Computed values

Ca$_{4}$O$_{20}$Si$_{4}$Ti$_{3}$Zr [P$\bar{1}$] by hybrid DFT (HSE06) -> ion-clamped dielectric constant 3.65, refractive index 1.91, birefringence Δn 0.150, reflectance in the transparent region below the gap 0.098, electronic polarizability α$_{e}$ 42.3 Å³ per formula unit
Ca3InP3 [Pnma] by hybrid DFT (HSE06) -> ion-clamped dielectric constant 7.90, refractive index 2.81, birefringence Δn 0.049, reflectance in the transparent region below the gap 0.226, electronic polarizability α$_{e}$ 28.1 Å³ per formula unit